Computed values

| formula | symmetry | system | method | remark | result |
|---|---|---|---|---|---|
| Sb3 Zr1 | No. 11 | - | r2SCAN+D4 | - | mass density 7.34 g/cm^3; E_hull (compound itself excluded from the hull) 45 meV/atom; electronic density of states at the Fermi level N(E_F) 0.26 per eV per atom |
| ordered Sn0.5Ge0.5Se | No. 6 | - | vdW-DF3-opt2 | - | magnetic moment 0.00 μB per atom |
| Ga1 Gd4 Te3 | No. 13 | - | DFT (r2SCAN) | the magnetic order is undecided | magnetic moment 0.02 μB per atom |
| As3 Bi1 O6 | No. 18 | - | hybrid DFT (HSE06) | - | calculated E_g^dir 3.22 eV |
| In2Ge2TeSe | R3m | (10-17) surface | r2SCAN+rVV10 | may be polar | surface energy σ 0.67 J m⁻² |
| As1 Ga1 Si1 Te2 | No. 9 | - | hybrid DFT (HSE06) | - | calculated E_g 1.11 eV |
| O7 Pd2 Tl2 | No. 227 | - | DFT (r2SCAN) | - | incompressibility 191 GPa |
| F19 H20 Mg5 O21 Y1 Zn14 | No. 1 | - | DFT (r2SCAN) | - | mass density 4.22 g/cm^3; E_hull (compound itself excluded from the hull) 34 meV/atom; crystal binding energy relative to isolated atoms 4.01 eV/atom |
| Ir2 O1 Ta1 Ti3 | No. 227 | - | DFT (r2SCAN) | - | magnetic moment 0.00 μB per atom |
| Na7LiPt8As8S16 | P1 | - | rev-vdW-DF2 | - | calculated E_g 1.52 eV |
| Al30 Mn1 O48 Si1 | No. 1 | - | DFT (r2SCAN) | - | E_form -3.14 eV/atom |
| As1 Ba4 La1 S4 | No. 87 | - | HSE06+D3 | - | calculated E_g 1.41 eV |
| F2 In1 K1 O2 | No. 131 | - | DFT (r2SCAN) | - | cell volume per atom 13.3 Å3/atom |
| Cu2Ni2Mo3O12 | Pnma | - | r2SCAN+U | - | cell volume per atom 12.4 Å3/atom |
| Pb1 S12 Zn11 | No. 5 | - | hybrid DFT (HSE06) | - | calculated E_g 2.12 eV |
| Al1 Mn2 O8 Sc3 | No. 212 | - | r2SCAN+U | - | maximum local magnetic moment 4.10 Bohr magnetons; magnetisation μ_0M 0.00 T; FM stabilisation energy against the most favourable competing order -9 meV per magnetic atom |
| Cr3 Fe2 O12 | No. 2 | (01-1) slab | r2SCAN+U | - | surface energy σ 0.26 J m⁻² |
| Ti2B2C | R-3m | (01-15) surface | DFT (r2SCAN) | - | workfunction 4.39 eV |
| Mg3 O6 W1 | No. 146 | (11-20) slab, against: GaN | band alignment (HSE06, as a correction to r2SCAN) | a learned potential puts a cut that couldn't be used 0.52 J/m² lower | HSE06 CBO vs. GaN -0.47 eV; E_v(GaN) − E_v at the HSE06 level 2.21 eV; minimum carrier injection barrier from GaN at the lowest-energy surface in HSE06 -0.47 eV |
| Hf2 N1 Sb1 | No. 194 | - | DFT (r2SCAN) | - | E_form -1.07 eV/atom |
| Li8 Na1 Sb3 | No. 164 | - | optB86b-vdW | - | mass density 3.39 g/cm^3; E_hull (compound itself excluded from the hull) 3 meV/atom |
| CsMg5H11 | P21 | - | r2SCAN+rVV10 | - | magnetic moment 0.00 μB per atom |
| Ge1 O6 Ti2 | No. 150 | - | hybrid DFT (HSE06) | - | calculated E_g^dir 4.09 eV |
| Au4 Hf1 K2 Y1 | No. 123 | - | DFT (PBEsol) | - | E_form -0.40 eV/atom |
| SnO2 | P321 | - | r2SCAN, with faces that a learned potential relaxed and DFT didn't | - | energy of formation of a 5 nm nanocrystal based on surface slabs optimised with an ML potential instead of DFT -1.654 eV/atom |
| AgNb3O8 | C2/c | - | the study of doping limits (r2SCAN, against HSE06's band edges) | - | lowest Fermi level attainable by p-type doping, referenced to the VBM 0.72 eV; n-type pinning energy below the CBM 1.23 eV |
| CoTi3O7 | P-1 | - | DFT (r2SCAN) | - | OER overpotential 0.94 V; ΔG_OH* 0.63 eV; absolute deviation of the OH* → O* reaction free energy from 1.6 eV 0.57 eV |
| Ir2 Si1 | No. 62 | (111) slab | DFT (r2SCAN) | - | workfunction 5.10 eV |
| Cs1 S8 Ta68 | No. 123 | - | DFT (PBEsol) | - | E_form -0.21 eV/atom |
| Ge2 Li8 Se7 Te1 | No. 6 | - | r2SCAN+rVV10 | - | mass density 3.53 g/cm^3; E_hull (compound itself excluded from the hull) 11 meV/atom; crystal binding energy relative to isolated atoms 3.40 eV/atom |
| TlNbO3 | Fd-3m | - | DFT (PBEsol) | - | mass density 7.64 g/cm^3; E_hull (compound itself excluded from the hull) -29 meV/atom |
| AgHgVO4 | Fdd2 | (113) surface | DFT (r2SCAN) | - | surface energy σ 0.49 J m⁻² |